First-principles data

low-density amorphous structure of InGaZnO₄ at 4.75 grams per cubic centimetre, Ga atom (bonded to 4 O; 3.20 Å from the defect) at an O vacancy holding one H (charge -1; as H on metal; the missing O was bonded to 1 In, 1 Ga and 1 Zn; nearest metals Zn at 1.6 Å, Ga at 2.0 Å, In at 2.5 Å, Ga at 3.2 Å and Zn at 3.7 Å) by r2SCAN (remark: such values missed their lab check; a learned potential made the glass; metals trap two of the electrons, and in HSE06 such forms are almost never as stable as charge +1) => ⁷¹Ga quadrupolar coupling constant C_Q 14.4 MHz, EFG asymmetry parameter η 0.57
CH₃C(C)CH₃* dissociation to CH₃C(C)CH₂* + H* at the (111) surface of nickel by RPBE//rev-vdW-DF2 (remark: not checked against measurements) => reaction energy relative to isolated adsorbed species, without coadsorbate interactions 0.45 eV
Nb [Im3̄m], substitutional Ga by PBEsol (remark: this method missed its lab check) => isotropic elastic dipole (positive for lattice expansion) -3.5 eV
HfZrO₄ [Pc], Al–vacancy complex (Al_Hf–V_O), polar orthorhombic phase, alternating Hf/Zr (001) layers, charge state 0, S = 1/2, O site coordinated by 2 Hf and 2 Zr (average distance 2.19 Å), approximately C1 symmetry by HSE06 => total aluminum spin population 0.00 electrons, total hafnium spin population 0.28 electrons, total oxygen spin population 0.31 electrons, total zirconium spin population 0.41 electrons
ZnO (space group P63mc) doped with 2.6×10²¹ cm⁻³ Se (6.25% of the O sublattice), periodically repeated neutral dopants, lattice constants fixed at the undoped r2SCAN values, no SOC by LAK on r2SCAN geometries (remark: not checked against measurements; the valence band edge is ill-defined) => calculated mean energy of the Se p level in the gap (above the valence band edge) 0.24 eV, calculated bottom of the Se p level in the gap (above the valence band edge) -0.11 eV, calculated top of the Se p level in the gap (above the valence band edge) 0.64 eV, Se p gap-state occupancy 100 %, share on Se of the Se p level in the gap 29 %
gaseous HfCl(OH)2, name: chlorodihydroxohafnium by r2SCAN-D4//ωB97X-D3(BJ) (remark: not checked against measurements) => vertical ionisation energy (VIE) 7.24 eV, adiabatic ionization energy 6.92 eV, EA_v 0.44 eV, adiabatic EA 0.62 eV, vertical detachment energy (VDE) of the anion 1.11 eV
gas-phase ligand exchange WH2Cp2 + AlCl3 → WH2CpCl + AlCpCl2 by ωB97X-D3(BJ) => ΔrS(298 K, 1 bar) 47.7 J/(mol K), zero-point vibrational energy contribution to the heat of reaction -4.3 kJ/mol
added Al atom in a-Al₂SiO₅, q = +3 e, averaged over the simulation cells by DD-PBE0 on r2SCAN geometries (remark: not checked against measurements; a learned potential made the glass; a lower path may be missing) => energy barrier to migrate 10 Å from the most stable site 3.32 eV
MgF2(110), ligand transfer F* + SiHCl(CH3)2 → Cl* + SiHF(CH3)2, which hands Cl to a top Mg atom (originally bonded to 5 F), 1.58 nm² cell by HSE06-D3(BJ)//r2SCAN+rVV10 (remark: r2SCAN+rVV10 missed its lab check on barriers; the ligand ends on another atom) => overall activation energy with desorption included, taken as the largest climb from any state to a later one 1.00 eV
EtI adsorbed on bare Ru(0001), molecularly adsorbed at 0.99 per nm² by vdW-DF2 (remark: the same calculation in r2SCAN+rVV10 missed its lab check; at best metastable, as a reacted form is lower in r2SCAN+rVV10) => E_ads (negative for stable adsorption) -0.81 eV
single Rh adatom at an A step (with a square microfacet) of Cu(111) by RPBE (remark: the adatom is metastable, as it's lower once it enters or rearranges the surface) => energy change for attachment to the step from the lower terrace, relative to the terrace site -0.945 eV
H-free amorphous silicon oxycarbide with 9 at.% C (Si₄₂C₁₀O₆₄ model), one Xe atom, at the migration bottleneck of one glass model, inside a ring with 10 Si, 1 C and 9 O members, centred 2 Å from the nearest atom before gas insertion, tightest contact 2.75 Å from guest Xe to host O by r2SCAN+rVV10 (remark: the glass is a bond-switching model) => hop distance over the barrier 6.2 Å, largest net atomic displacement in the glass network on barrier crossing 0.2 Å, activation energy for that single hop out of the shallower well (coarser computational settings) 2.49 eV, migration energy Em for that individual jump from its deeper side, computed with coarser settings 2.50 eV
Re(0001) with a terrace Br density of 1.0 per nm², etch step *Re + *Br → ReBr(g) (the Re is an adatom, and takes Br from the terrace), surface unit cell of 1.05 nm² by transition-state theory on RPBE//r2SCAN+rVV10 (remark: not checked against measurements; the products lie above the transition state) => decimal logarithm of the rate constant for surmounting the barrier (s⁻¹) at T = 25 °C 5.3, decimal logarithm of the rate constant for surmounting the barrier (s⁻¹) at T = 250 °C 8.5, decimal logarithm of the rate constant for surmounting the barrier (s⁻¹) at T = 600 °C 10.2
the gas-phase dissociative ionization e⁻ + Ga(SiH3) → Ga⁺ + SiH3 + 2 e⁻ by PBE0-D3(BJ)//ωB97X-D3(BJ) (remark: not checked against measurements) => minimum energy thermochemically required for the reaction at 0 K 8.27 eV
gaseous BHCl, name: chlorohydridoboron by ωB97M-V without VV10//ωB97X-D3(BJ) (remark: not checked against measurements) => mean static electronic polarizability ⟨α⟩ 4.85 Å^3
m-ZrO₂(1̄11) hydroxylated with 4.5 bridging OH nm⁻², reaction O-H* + MoOF4 → O-MoF4(OH)*, 1.33 nm² surface unit cell by rev-vdW-DF2//r2SCAN+rVV10 (remark: not checked against measurements; other bonds change too) => ΔE, separated reactants → adsorbed products -2.23 eV